compound & symmetry & theory & bulk modulus [GPa] \\
\hline
La₅Si₃O & I4/mcm & r2SCAN & 55.7 \\
Zr₆RuIn₂ & P-62m & r2SCAN & 103 \\
InP₄N₇ & Pmn2₁ & r2SCAN & 118 \\
ZnSiSb₂ & I-42d & r2SCAN+rVV10 & 59.7 \\
Y2CoRhB2N2 & P-4m2 & r2SCAN & 205 \\
In2Sn2S5 & C2/m & r2SCAN+rVV10 & 31.0 \\
Bi2GaAlO6 & P21/c & r2SCAN & 188 \\
Ni₅AsSe₂ & I4/mmm & r2SCAN+rVV10 & 55.6 \\
Sr3Ca3Ga4 & Amm2 & r2SCAN & 29.9 \\
DyTa₇O₁₉ & P-6c2 & r2SCAN & 202 \\
TlBa₂CuHgO₅ & I4mm & r2SCAN & 62.4 \\
CuTi₂Se₄ & C2/m & r2SCAN & 67.1 \\
Ti₄Ir₂In₅ & P2/m & r2SCAN & 113 \\
HoMoO₄Br & P-1 & r2SCAN & 49.7 \\
TiAgZn6 & P4/mmm & r2SCAN & 105 \\
Ag2Se & Pnma & r2SCAN & 61.8 \\
LiDyO₂ & Pnma & r2SCAN & 130 \\
C₂₀H₁₂FeN₈Pd & P-1 & r2SCAN+rVV10 & 16.6 \\
Mn(SO4)2 & C2/m & r2SCAN+U+rVV10 & 17.1 \\
ordered LaGa₀.₅Al₀.₅ & Amm2 & r2SCAN & 45.9 \\
PdVO₄ & I4₁md & r2SCAN & 220 \\
AgPS₂ & R-3 & r2SCAN & 28.4 \\
ZnP4O11 & P21/c & r2SCAN & 41.5 \\
ordered CaTiGe₀.₂₅Si₀.₇₅O₅ & P1 & r2SCAN & 124 \\
Ca₄Ni₂RuC₅ & C2/m & r2SCAN & 85.8 \\
Ca₂NiPt₄Si₃ & P-4m2 & r2SCAN & 126 \\
LuYSi2O7 & C2 & r2SCAN & 149 \\
beta-zinc orthoarsenite & - & r2SCAN & 31.4 \\
Ca₂CeThP₄ & P2/m & r2SCAN+rVV10 & 72.9 \\
Ba₃Sc₂O₅Br₂ & I4/mmm & r2SCAN+rVV10 & 59.5 \\
hydrophilite (calcium chloride) & - & r2SCAN+rVV10 & 28.4 \\
ZrPdAs & P-62m & r2SCAN & 152 \\